Computed values

Task: estimate the r2SCAN meta-GGA result for tetragonal Hf9HgSn2 in P4/mmm.
Answer: density 13.26 g/cm³, energy above competing phases 35 meV/atom, cohesive energy 5.55 eV/atom and states at Fermi level 0.69 per eV per atom

Q: What does r2SCAN meta-GGA give for orthorhombic zinc sulfide in Pbam?
A: The density is 4.05 g/cm³, the energy above competing phases is 30 meV/atom and the cohesive energy is 3.16 eV/atom.
Experiment gives ZnS (phase not stated) a density of 4.102 g/cm³ and a cohesive energy of 143.4 kcal/mol, or 3.109 eV per atom.

Task: estimate the r2SCAN meta-GGA result for Y2BiInTa2O12 in P2/c.
Answer: density 7.72 g/cm³ and cohesive energy 6.29 eV/atom

Task: estimate the r2SCAN meta-GGA result for Fe11Co7Al2 in P-4m2.
Answer: density 7.84 g/cm³, energy above competing phases 23 meV/atom, cohesive energy 4.79 eV/atom and states at Fermi level 0.33 per eV per atom

Task: estimate the r2SCAN meta-GGA result for Hf2ReAl in P4/mmm.
Answer: density 13.15 g/cm³, energy above competing phases -15 meV/atom, cohesive energy 6.45 eV/atom and states at Fermi level 0.22 per eV per atom

Q: What does r2SCAN meta-GGA give for hexagonal Zr6BeGe2 in P-62m?
A: The density is 6.57 g/cm³, the energy above competing phases is 31 meV/atom, the cohesive energy is 5.62 eV/atom and the states at Fermi level is 1.14 per eV per atom.